r²SCAN ΔSCF on r²SCAN+rVV10 geometries run on α-cristobalite SiO2(101) surface with 4.9 single silanol groups per nm², O atom (in C2H6InO3; bonded to O and In; accepting an H bond from O) of the adsorbed product of the step O-InMe2* + O3 → O-InMe(OOOMe)* (earlier: InMe3 binds at O-H and loses Me as CH4), coverage = 0.61/nm2 (remark: its lab check passed, but had no case like this; the product may have lower forms) finished: O 1s binding energy (referenced to the vacuum level of the adsorbate-free surface, calibrated to one measured line) = 537.92 eV, O 1s CLS relative to the substrate component = -0.05 eV, initial-state contribution to the O 1s core-level shift relative to the substrate peak = 0.63 eV, final-state component of the O 1s CLS (referenced to the substrate line) = -0.68 eV